Simulation summary

indium gallium oxide (amorphous, 2 In per 1 Ga), In atom (bonded to 5 O at 2.07 to 2.23 Å), quenched, defect-free, sample ID 8
functional: r2SCAN meta-GGA
remark: such values missed their lab check, which had only other elements; a learned potential made the glass; the sign means little, as η is near 1
indium-115 quadrupolar coupling C_Q: 146 MHz
η (EFG): 0.96

Ti$_2$CN (space group I4$_1$/amd), interstitial Ga diffusion, chemically ordered alloy
functional: r2SCAN meta-GGA
Bader charge of Ga in the lowest-energy configuration: -0.41 e
μ(Ga) in the lowest-energy state: 0 Bohr magnetons
ΔV$_{rel}$ (ground state): 21.0 Å³
shortest Ga–C interatomic distance in the most stable configuration: 1.87 angstrom
shortest Ga–Ti interatomic distance in the most stable configuration: 2.33 angstrom

HCO on the Ru(10$\bar{1}$5) surface at a 2,4-dimethylpentadienyl precoverage of 1.2 nm⁻², 1.69 nm² cell, dmpd: 2,4-dimethylpentadienyl
functional: rev-vdW-DF2
remark: this method missed its lab check on clean surfaces
formation energy relative to CH$_4$(g), H$_2$O(g) and H$_2$(g): 0.61 eV

one O atom on a suspended h-BN monolayer with a N-centred tetravacancy (the N and its three nearest neighbours removed)
functional: RPBE-D3(0) on r2SCAN+rVV10 geometries
remark: r2SCAN+rVV10 missed the one such barrier measured; bonds of the sheet break open; only between two bound sites, not for getting free; leaving the opening costs more; partly strain, at r2SCAN+rVV10's lattice constant; this method shows no barrier at that structure
through-sheet barrier measured from the most strongly bound site: -0.04 eV

silanol-terminated SiO$_2$ (α-cristobalite, (101) face) with 4.9 single ≡Si–OH sites per nm², Cl atom (in C2H3Cl2HfO2; bonded to Hf; one of 2 alike) of the adsorbed product of the step O-HfCl3* + AcOH → O-HfCl2(OAc)* + HCl (earlier: HfCl4 binds at O-H and loses Cl as HCl), adsorbed at a surface density of 0.61 × 10¹⁴ per cm²
functional: HSE06 ΔSCF on r2SCAN+rVV10 geometries
remark: its lab check passed, but had no case like this; the product may have lower forms
BE(Cl 2p3/2) relative to E$_{vac}$ of the surface prior to adsorption (single-line experimental calibration): 204.77 eV

the reaction Ni(iPr-amd)2* → Ni(iPr-amd)* + iPr-amd* on Al/Ni-terminated NiAl(110) precovered with 1.8 CH3CH(CH2)CH3 per nm², 1.64 nm² cell, iPr-amd: N,N'-diisopropylacetamidinate
functional: r2SCAN+rVV10//rev-vdW-DF2
remark: the same calculation in rev-vdW-DF2 missed its lab check on clean surfaces' barriers; the barrier may be far too high, as the path may not begin at the reactant's lowest pose; the surface itself rearranges; the layer rearranges into a higher form than its reference, and a lower one may exist
E$_a$ from the adsorbed reactant: 1.50 eV

H$_2$ on nickel-terminated δ-Ni$_2$Si(100) (axes b < a < c) with a pre-existing PF$_3$ coverage of 2.9 per nm², A = 1.05 nm²
functional: r2SCAN+rVV10//rev-vdW-DF2
remark: the same calculation in rev-vdW-DF2 missed its lab check on clean surfaces
binding energy to the surface (negative if bound): -0.78 eV
change in adsorption energy relative to the clean surface (positive = weaker binding): -0.05 eV

transition state of the gas-phase oxidative addition Rh(Me-amd)(CO)2 + Si2H6 → Rh(Me-amd)(SiH3)2(CO)2, singlet path; Me-amd: N,N'-dimethylacetamidinate
functional: ωB97X-D3(BJ)
modulus of the imaginary frequency ω‡: 199 cm^-1
total Hirshfeld charge of the reactant 1 fragment: 0.17 e

gallium zinc oxide (amorphous, 1 Ga per 2 Zn), Zn atom (neighbours O at 1.89, 1.89, 2.13 and 2.14 Å; nearest metal Zn at 2.73 Å; 3.43 Å from the defect) at an O vacancy (charge +2; the missing O was bonded to 3 Zn; nearest metals Zn at 1.8 Å, Zn at 1.9 Å, Ga at 3.0 Å, Ga at 3.1 Å and Ga at 3.2 Å)
functional: r2SCAN meta-GGA
remark: not checked against measurements; a learned potential made the glass; includes a lasting rearrangement of the glass; without the cell's charged background, about 0.2 eV higher per unit of positive charge; with the core hole its sign may differ
initial-state Zn 1s binding energy relative to the average for zinc in the defect-free film: 0.38 eV
initial-state zinc 1s core-electron binding energy minus that of the same atom without the defect: 1.18 eV

amorphous Nb2O5, reaction Nb-O + HBr → Nb-Br + H-O of one molecule with one Nb-O bond, at one 3.39 Å bond picked for a low transition state, with the attacked Nb bonded to 5 O, and the leaving O to 2 Nb at angles of 113° and 134° to the bond
functional: rev-vdW-DF2 on r2SCAN+rVV10 geometries
remark: the same calculation in r2SCAN+rVV10 missed its lab check on reaction energies; a learned potential made the glass; other bonds change too; the search is unsure in glasses with a metal; the molecule falls apart with no barrier; the attacked bond doesn't fully break; counted from a lower form of the glass
ΔE$_r$ with respect to the isolated gas molecule and the empty glass host (exothermic if < 0): -0.80 eV

diamond cubic Si (space group Fd-3m), Au on Si's site next to interstitial Li, charge -2
functional: r2SCAN meta-GGA
remark: such values missed their lab check; one k-point can split like atoms by about 0.3 eV; the frozen core may make Si's shifts 10 to 20% too large
Si 2p binding-energy shift from the defect-free crystal in the initial-state approximation (average of 3 atoms 2.2 Å from the defect center): -1.06 eV
Si 2p binding-energy shift from the defect-free crystal in the initial-state approximation (average of 3 atoms 3.1 Å from the defect center): -0.48 eV
Si 2p binding energy shift relative to defect-free bulk in the initial-state approximation (single atom 3.5 Å from the defect centre): -1.26 eV
Si 2p binding-energy shift from the defect-free crystal in the initial-state approximation (average of 3 atoms 3.6 Å from the defect center): -0.32 eV
Si 2p binding-energy shift from the defect-free crystal in the initial-state approximation (average of 2 atoms 4.0 Å from the defect center): -0.66 eV
Si 2p binding-energy shift from the defect-free crystal in the initial-state approximation (average of 3 atoms 4.8 Å from the defect center): -0.73 eV

3C-SiC (space group F$\bar{4}$3m), Ga replacing C, charge state +1, 2 unpaired electrons, free-carrier scattering neglected, defect concentration 1 × 10²⁰ cm⁻³, T = 300 K, RTA
functional: HSE06 (partly with r2SCAN force constants) + T-matrix and Boltzmann transport
remark: the same calculation in r2SCAN missed its lab check on dopants that give free carriers; the defect's scattering is probably a little low; leaves out scattering by the defect's spin or reorientation; may not be converged in the phonon mesh; rough, as its electronic state depends on the k-points
frequency below which phonons contribute 50% of κ$_L$: 1.9 THz
phonon mean free path at 50% cumulative thermal conductivity: 3000 nm

the reaction cyclo[CH(SiH)CHCHCHCH]* → (Cp)* + SiH* on Si-terminated Mo5Si3(110)
functional: rev-vdW-DF2
remark: not checked against measurements
reaction energy with each species adsorbed separately: 0.27 eV

bare C54-TiSi2(001), surface Ti atom (bonded to 8 Si, and to O and C of the adsorbate; 0.1 Å above the adsorbate-free surface's top heavy atom) beside reacted Co(CO)3(NO) (split into C3CoO3 (on Si and Ti), N (on Si and Ti) and O (on Si and Ti)), coverage 0.64 per nm²
functional: PBEsol ΔSCF on r2SCAN+rVV10 geometries
remark: its lab check passed, but had no case like this; the thin slab distorts; the surface is metastable, as it has a lower form; other products may be lower
Ti 2p3/2 relative binding energy (substrate line set to zero): 0.64 eV

hydroxylated monoclinic HfO2(-111), with 2.3 terminal OH and 2.3 bridging OH per nm², then modified (OH replaced by Cl: 3.1 per nm²), recoil ejection of HfCl from the surface, kick along the outward normal to the group HfCl as a whole with ligands that it shared with its neighbours, which has 6 Hf-O, 1 Hf-Cl and 1 Cl-Hf bonds to the surface and whose Hf lies 2.51 Å below the highest atom, 1.31 nm² cell at 0 K
functional: r2SCAN meta-GGA
remark: on a coarse k-mesh that may miss the band edges
calculated band gap E$_g$ of the slab prior to recoil: 4.53 eV

sphalerite-type CdTe, Pd replacing Cd, spin magnetic moments of 3 and 2 μB in charge states +1 and 0, respectively
functional: HSE06 hybrid DFT
remark: such values missed their lab check
FWHM at 0 K of the luminescence from electron capture by a centre of charge +1: 0.11 eV